Computed values

Ta7C8 (No. 225), spin polarization neglected | r2SCAN | density ρ: 12.95 g/cc | cohesive energy: 8.21 eV per atom | DOS(E_F): 0.197 per eV per atom
PtSn2O6 (No. 136) | r2SCAN+rVV10 | density ρ: 8.39 g/cc | formation energy ΔE_cp relative to the most competing phases: 13 meV/atom | cohesive energy: 4.86 eV per atom
Ba2Nd2Cd2H (P-4m2) | r2SCAN+rVV10 | density ρ: 5.79 g/cc | formation energy ΔE_cp relative to the most competing phases: 15 meV/atom | DOS(E_F): 0.76 per eV per atom
CsHf4Ge4Te4 (Cmmm) | r2SCAN+rVV10 | density ρ: 7.72 g/cc | formation energy ΔE_cp relative to the most competing phases: -3 meV/atom | cohesive energy: 4.99 eV per atom | DOS(E_F): 0.25 per eV per atom
Sc3GeTe (No. 129) | r2SCAN | density ρ: 4.96 g/cc | formation energy ΔE_cp relative to the most competing phases: 41 meV/atom | cohesive energy: 4.64 eV per atom | DOS(E_F): 0.64 per eV per atom
beta-Mg3As2 | r2SCAN | density ρ: 3.49 g/cc | formation energy ΔE_cp relative to the most competing phases: 31 meV/atom | cohesive energy: 2.94 eV per atom [experimental value: Mg3As2 (cubic, Ia-3): density 3.148 g/cm³ (298 K)]
MnCoNiGa (P42/mmc) | r2SCAN | density ρ: 8.52 g/cc | formation energy ΔE_cp relative to the most competing phases: 14 meV/atom | cohesive energy: 4.22 eV per atom | DOS(E_F): 0.28 per eV per atom
Al2SbAs (No. 122) | r2SCAN+rVV10 | density ρ: 4.04 g/cc | formation energy ΔE_cp relative to the most competing phases: 18 meV/atom | cohesive energy: 3.74 eV per atom
La5V2O12 (No. 5) | r2SCAN+U | density ρ: 5.73 g/cc | formation energy ΔE_cp relative to the most competing phases: 26 meV/atom
CoAlO3 (No. 33) | r2SCAN | density ρ: 5.38 g/cc | formation energy ΔE_cp relative to the most competing phases: 90 meV/atom | cohesive energy: 5.60 eV per atom
Nd2ThPt2 (No. 58) | r2SCAN | density ρ: 11.07 g/cc | formation energy ΔE_cp relative to the most competing phases: 69 meV/atom | DOS(E_F): 0.96 per eV per atom
Ba3Nb8H2O11 (I4/mmm) | r2SCAN | density ρ: 6.51 g/cc | formation energy ΔE_cp relative to the most competing phases: 93 meV/atom | cohesive energy: 6.19 eV per atom | DOS(E_F): 0.23 per eV per atom
NdPt3Be2 (No. 191) | r2SCAN | density ρ: 13.49 g/cc | formation energy ΔE_cp relative to the most competing phases: -48 meV/atom | DOS(E_F): 0.27 per eV per atom
gamma-LiFeO2 | r2SCAN+U | density ρ: 4.40 g/cc | formation energy ΔE_cp relative to the most competing phases: -60 meV/atom [experimental value: LiFeO2 (cubic, Fm-3m): density 4.368 g/cm³ (single crystal)]
AlGeTe (No. 166) | vdW-DF3-opt2 | density ρ: 4.45 g/cc | formation energy ΔE_cp relative to the most competing phases: -29 meV/atom
MgSnBi2 (No. 122) | r2SCAN+rVV10 | density ρ: 6.27 g/cc | formation energy ΔE_cp relative to the most competing phases: 99 meV/atom | cohesive energy: 2.62 eV per atom | DOS(E_F): 0.00 per eV per atom